Simulation summary

1. Er3NiAl3Ge2 in P-62m, no. 189: r2SCAN Im ε_inter at ħω = 3 eV 17, Im ε_inter at ħω = 5 eV 9.0
2. MgZnAl in Pnma, no. 62: r2SCAN reflectance dip wavelength 720 nm, dip reflectance 68 %
3. Cu2MgTiSe4 in I-42m, no. 121: r2SCAN hull distance 73 meV atom⁻¹, E_coh per atom 3.90 eV per atom, density ρ 4.69 g/cm3
4. Mg2InSn2 in P4/mbm, no. 127: r2SCAN shear modulus 10.7 GPa, Young's modulus 29.8 GPa, Poisson ratio 0.39, density ρ 5.36 g/cm3, bulk modulus under hydrostatic loading 45.9 GPa, universal elastic anisotropy (A_U) 9.6
5. Y2InBi in Cmcm: r²SCAN+rVV10 single-crystal elastic constant C44 24.4 GPa, single-crystal elastic constant C55 64.7 GPa, single-crystal elastic constant C66 23.5 GPa
6. CaRuRhGe2 in I-4m2, no. 119: r2SCAN density of states at the Fermi level 0.46 per eV per atom
7. AgMo3O6(PO4)2 in P21/m: r²SCAN+U effective valence band density of states (300 K) 2.5e+20 cm⁻³, splitting between the top valence band and the next same-spin band 0.00 eV, E_VBM − E_VBM(opposite spin) 0.51 eV
8. MnPdPtCu in F-43m, no. 216: r2SCAN magnitude of the Mn spin magnetic moment with spin-orbit coupling 4.03 μB, magnitude of the Pd spin magnetic moment with spin-orbit coupling 0.13 μB, magnitude of the Pt spin magnetic moment with spin-orbit coupling 0.13 μB